First-principles data

| crystal | space group | case | method | min. optical phonon freq. at Γ (imag. as negative) [cm^-1] |
|---|---|---|---|---|
| AlB2-type ZrB₂ | - | [11-20], [1-100] shear strain component = +2.25% | SOGGA | 460.0 |
| Ge3TeSe8 | R-3m | - | r2SCAN+rVV10 | 62.21 |